DFT results

Ca$_{4}$SnPbO$_{8}$ (P2/m, #10); PBEsol; formation energy -2.46 eV/atom
wurtzite AlAs (P63mc), (10-10) surface, 6.9 Å film; HSE06@PBE; ionization potential 5.80 eV [observed: AlAs (F-43m): ionisation energy = 6 eV]